formula & symmetry & method & enthalpy of formation [eV atom⁻¹] \\
\hline
orthorhombic Cd$_{5}$Hg$_{3}$Zr & Fmm2, orthorhombic & r2SCAN+rVV10 & -0.03 \\